We ran revPBE+D3(BJ) on InGaAlAs3 (P3m1) (+3.6% shear strain between [0001] and [11-20]) and found that its calculated smallest valence-to-conduction band gap at the same k-point is 0.252 eV.